Computed values

amorphous Al2O3 with 7.2 OH/nm², reaction O-H* + CoCp2 → O-Co(C5H5)* + CpH (CoCp2 = bis(cyclopentadienyl)cobalt), cell footprint 1.11 nm²
functional: r²SCAN+rVV10
remark: its electronic state is in doubt; one patch of a glass that a learned potential made; the slab has a lower form
length of the new Co-O bond in the product: 2.01 Å

methylated amorphous SiO2 (a model of SiOCH), with 2.8 Si-CH3 and 1.4 OH per nm², reaction O-H* + CoCp(CO)2 → O-Co(CO)2* + CpH (CoCp(CO)2 = dicarbonyl(cyclopentadienyl)cobalt), 1.45 nm² cell
functional: r²SCAN+rVV10
remark: a structure isn't fully relaxed; one patch of a glass that a learned potential made; the slab may have a lower form
length of the new Co-O bond in the product: 1.73 Å